formula  symmetry  theory  remark  result
intermetallic Sc₃Fe₂RuGa₉  P4/mmm, #123  r2SCAN  -  volume 15.7 Å³ per atom
zirconium nitride (Zr₃N₄)  C2/m, #12  r2SCAN  -  net magnetic moment μ 0.00 μB per atom
cobalt gallium oxide (CoGa₃O₆)  P6̄m2, #187  r2SCAN+rVV10  -  compression modulus 211 GPa
iron cobalt boride (Fe₃CoB₃)  Cmcm, #63  r2SCAN  the magnetic order is undecided  net magnetic moment μ 1.03 μB per atom